Calculated properties

Q: What does r²SCAN+D3(BJ)-ATM give for vulcanite CuTe (Pmmn)?
A: The density of states within about 0.4 eV of the Fermi level is 0.376 states/eV per atom.

Q: What does rSCAN give for Ni3RuSi8 (Pm-3m)?
A: The density of states within about 0.4 eV of the Fermi level is 0.222 states/eV per atom.